DFT results

Calculations on tetragonal In1 Rb1 Te2 (space group I4/mcm, #140) with r2SCAN+rVV10 yield a lattice thermal conductivity along a at 300 K by the Boltzmann equation in r2SCAN of 1.01 W/(m K), a lattice thermal conductivity along b at 300 K by the Boltzmann equation in r2SCAN of 1.01 W/(m K), a lattice thermal conductivity along c at 300 K by the Boltzmann equation in r2SCAN of 2.35 W/(m K), a free path beyond which half of the heat is carried at 300 K by the Boltzmann equation in r2SCAN of 15.8 nm, a mean lattice thermal conductivity with one isotope of each element at 300 K by the Boltzmann equation in r2SCAN of 1.46 W/(m K) and a share of the heat-carrying phonons' scattering that is by four-phonon collisions at 300 K by the Boltzmann equation in r2SCAN of 13.0 %.
Calculations on Be2Ge2Sb3P (space group C2) with r²SCAN yield a bulk modulus of 64 GPa.
Calculations on MgV4O9 (space group P4/n) with r2SCAN+U yield a computed least direct gap of 2.30 eV.
With r2SCAN with the gap of HSE06, with independent particles, we obtain for chalcopyrite BeGeAs2 a highest principal long-wave refractive index of 3.28 and an energy of the single oscillator that stands for its dispersion of 4.3 eV.